## monoclinic ScNbO4 [C2/m, monoclinic]
PBEsol results
remark: doubtful
hole effective mass mh* harmonically averaged over directions: 5.799 m_e

## KIBr [C2/m]
BLYP results
remark: doubtful
hole effective mass mh* harmonically averaged over directions: 2.462 m_e
highest Γ-point phonon frequency of the simulation cell: 163.2 cm⁻¹
enthalpy of mixing ΔH_mix from the C2/m end members KBr2 and KI2: -36.87 meV per atom

## tetragonal Cs2N3Br [P4/mbm, tetragonal]
revTPSS results
remark: doubtful
hole effective mass mh* harmonically averaged over directions: 3.252 m_e

## triclinic AlInGa4P4Sb2 [P1, triclinic]
r²SCAN+SOC results
hole effective mass mh* harmonically averaged over directions: 0.181 m_e

## orthorhombic Li4Be4AsP3 [Imm2, orthorhombic]
r²SCAN results
hole effective mass mh* harmonically averaged over directions: 0.414 m_e

## rhombohedral Ba2AuP [R3m, rhombohedral]
TASK results
remark: doubtful
hole effective mass mh* harmonically averaged over directions: 4.230 m_e

## rhombohedral SrTiF6 [R-3m, rhombohedral]
PBEsol results
remark: doubtful
hole effective mass mh* harmonically averaged over directions: 2.825 m_e

## trigonal SrMg5P4 [P-3m1, trigonal]
r²SCAN+rVV10 results
hole effective mass mh* harmonically averaged over directions: 0.358 m_e

## cubic NbRhPb [F-43m, cubic]
WC results
hole effective mass mh* harmonically averaged over directions: 0.429 m_e

## rhombohedral ScAlO3 [R3c, rhombohedral]
mBJ results
hole effective mass mh* harmonically averaged over directions: 1.364 m_e

## tetragonal AgCd2GaS4 [I-42m, tetragonal]
vdW-DF3-opt2 results
hole effective mass mh* harmonically averaged over directions: 0.354 m_e

## InBF4 [I-42m]
PBEsol results
hole effective mass mh* harmonically averaged over directions: 3.100 m_e
G_Hill: 2.91 GPa
modulus of elasticity (Hill average): 8.28 GPa
elastic stiffness coefficient c11: 20.41 GPa
elastic stiffness coefficient c12: 19.17 GPa